Computed values

Within PBE, B2 TiRh (Pm-3m, no. 221) is found to have a density of states within about 0.2 eV of the Fermi level of 1.440 states/eV per atom and a mean Fermi velocity of 3.410 10⁵ m/s.
Within rSCAN, Li2CaSi2O6 (R-3, no. 148) is found to have a calculated smallest direct gap of 4.122 eV.
Within PBE+U, Sr2GeMnO6 (P-3m1, no. 164) (remark: not the ground state) is found to have a magnetic moment of 0.30 μB/atom.
Zr7NbC4 (R3m, no. 160) was studied in rev-vdW-DF2, where its density of states within about 0.4 eV of the Fermi level equals 0.473 states/eV per atom.